Calculated properties

With binary-encounter-Bethe (BEB) theory on G0W0 levels//ωB97X-D3(BJ), we obtain for gaseous RhOF2 (name: difluorooxorhodium) (remark: not checked against measurements) a total ionization cross section at an incident electron energy of 12 eV of 0.0335 Å², a total ionization cross section at an incident electron energy of 15 eV of 0.434 Å², a total ionization cross section at an incident electron energy of 20 eV of 1.96 Å², a total ionization cross section at an incident electron energy of 30 eV of 4.59 Å², a total ionization cross section at an incident electron energy of 50 eV of 7.24 Å² and a total ionization cross section at an incident electron energy of 70 eV of 8.27 Å².

With binary-encounter-Bethe (BEB) theory on G0W0 levels//ωB97X-D3(BJ), we obtain for gaseous C2H3Cl (name: chloroethylene) (remark: not checked against measurements) a total ionization cross section at an incident electron energy of 12 eV of 0.271 Å², a total ionization cross section at an incident electron energy of 15 eV of 1.17 Å², a total ionization cross section at an incident electron energy of 20 eV of 3.05 Å², a total ionization cross section at an incident electron energy of 30 eV of 5.83 Å², a total ionization cross section at an incident electron energy of 50 eV of 8.06 Å² and a total ionization cross section at an incident electron energy of 70 eV of 8.47 Å².

With binary-encounter-Bethe (BEB) theory on G0W0 levels//ωB97X-D3(BJ), we obtain for gaseous OsCl4 (name: osmium tetrachloride) (remark: not checked against measurements; a ground state's spin is unsure) a total ionization cross section at an incident electron energy of 12 eV of 0.368 Å², a total ionization cross section at an incident electron energy of 15 eV of 2.67 Å², a total ionization cross section at an incident electron energy of 20 eV of 7.43 Å², a total ionization cross section at an incident electron energy of 30 eV of 13.5 Å², a total ionization cross section at an incident electron energy of 50 eV of 18.2 Å² and a total ionization cross section at an incident electron energy of 70 eV of 19.0 Å².

With binary-encounter-Bethe (BEB) theory on Hartree-Fock orbitals with an ωB97M-V threshold, we obtain for gaseous FeOF2 (name: difluorooxoiron) (remark: not checked against measurements; its ionization threshold is unsure) a total ionization cross section at an incident electron energy of 12 eV of 0.00149 Å² and a total ionization cross section at an incident electron energy of 15 eV of 0.0662 Å².

Calculations on gaseous NCl2 (name: nitrogen dichloride) with binary-encounter-Bethe (BEB) theory on G0W0 levels//ωB97X-D3(BJ) (remark: not checked against measurements) yield a total ionization cross section at an incident electron energy of 12 eV of 0.106 Å², a total ionization cross section at an incident electron energy of 15 eV of 0.977 Å², a total ionization cross section at an incident electron energy of 20 eV of 2.86 Å², a total ionization cross section at an incident electron energy of 30 eV of 5.57 Å², a total ionization cross section at an incident electron energy of 50 eV of 7.88 Å² and a total ionization cross section at an incident electron energy of 70 eV of 8.37 Å².

With binary-encounter-Bethe (BEB) theory on G0W0 levels//ωB97X-D3(BJ), we obtain for gaseous SnF2 (name: tin difluoride) (remark: not checked against measurements) a total ionization cross section at an incident electron energy of 12 eV of 0.0549 Å², a total ionization cross section at an incident electron energy of 15 eV of 0.438 Å², a total ionization cross section at an incident electron energy of 20 eV of 1.68 Å², a total ionization cross section at an incident electron energy of 30 eV of 3.53 Å², a total ionization cross section at an incident electron energy of 50 eV of 5.23 Å² and a total ionization cross section at an incident electron energy of 70 eV of 5.81 Å².

Calculations on gaseous CH2Br2 (name: dibromomethane) with binary-encounter-Bethe (BEB) theory on G0W0 levels//ωB97X-D3(BJ) (remark: not checked against measurements) yield a total ionization cross section at an incident electron energy of 12 eV of 0.605 Å², a total ionization cross section at an incident electron energy of 15 eV of 2.30 Å², a total ionization cross section at an incident electron energy of 20 eV of 5.08 Å², a total ionization cross section at an incident electron energy of 30 eV of 8.58 Å², a total ionization cross section at an incident electron energy of 50 eV of 11.0 Å² and a total ionization cross section at an incident electron energy of 70 eV of 11.2 Å².

With binary-encounter-Bethe (BEB) theory on G0W0 levels//ωB97X-D3(BJ), we obtain for gaseous SnF3I (name: trifluoroiodotin) (remark: not checked against measurements) a total ionization cross section at an incident electron energy of 12 eV of 0.128 Å², a total ionization cross section at an incident electron energy of 15 eV of 1.03 Å², a total ionization cross section at an incident electron energy of 20 eV of 3.35 Å², a total ionization cross section at an incident electron energy of 30 eV of 6.85 Å², a total ionization cross section at an incident electron energy of 50 eV of 9.87 Å² and a total ionization cross section at an incident electron energy of 70 eV of 10.7 Å².